1. amorphous InGaZnO4, Ga atom (bonded to 4 O; 3.87 Å from the defect) at an O vacancy holding one H (charge +1; as H on metal; the missing O was bonded to 1 In and 3 Ga; nearest metals Ga at 2.0 Å, Ga at 2.3 Å, Ga at 2.4 Å, In at 2.5 Å and Ga at 3.7 Å): r²SCAN (remark: such values missed their lab check; a learned potential made the glass) quadrupole interaction constant C_Q of the ⁷¹Ga nucleus -14.2 MHz, EFG tensor asymmetry 0.89